First-principles data

Calculations on a Pbcn ZrO2 (001) slab in vacuum (4 cation layers) (indexed with a = 5.0 Å, b = 5.6 Å, c = 5.2 Å, no adsorbates) with one-shot HSE06 on r2SCAN+rVV10 orbitals and geometries (remark: not checked against measurements; the Pbcn crystal isn't quite a minimum; the film left that phase as it relaxed, and what it became depends on the search) yield a surface excess energy per unit area relative to the parent crystal, averaged over both sides of 1.307 J/m^2 and a ΔE_tot w.r.t. the bulk P21/c phase of 684.4 meV per cation.
Calculations on a substrate-free HfO2 film with a thickness of 8 cation layers, cut parallel to the (011) plane of the polar Pca21 crystal (polar axis along c, 1 HF adsorbed on each surface per 37 Å² cell) with PBEsol on r2SCAN+rVV10 geometries (remark: not checked against measurements; includes the effect of the field from its faces' net charge; it may have no barrier to the lower form; only metastable) yield a surface excess energy per unit area relative to the parent crystal and gaseous HF at 0 K, averaged over both sides of 0.701 J/m^2 and an E_form from bulk monoclinic P21/c and free molecular HF at 0 K of 263.1 meV per cation.
Calculations on a substrate-free Hf0.5Zr0.5O2 film with a thickness of 8 cation layers, cut parallel to the (011) plane of the polar Pca21 crystal (polar axis c, Hf and Zr in alternate planes, at +3% biaxial strain, bare, faces named by its polarization as cut) with one-shot HSE06 on r2SCAN+rVV10 orbitals and geometries (remark: not checked against measurements; the film left that phase as it relaxed, and what it became depends on the search) yield a slab excess energy over the equally strained bulk, divided by the combined area of both faces of 1.256 J/m^2 and an E − E_bulk(monoclinic P21/c, unstrained) of 517.4 meV per cation.